DFT results

Calculations on Cs2MoO2S2 (space group C2/c) (-3.6% (001) biaxial strain) with MACE-MPA-0 (machine-learned potential) yield a volume of 29 Å³ per atom.
With r2SCAN, we obtain for Cs2Sn2Cl5I (space group Amm2) a volume of 38 Å³ per atom.
Calculations on ZrSnSe3Te (space group P3m1) with rVV10 yield a volume of 28 Å³ per atom.
Calculations on Hf3VP4 (space group P3m1) with r2SCAN yield a volume of 17 Å³ per atom.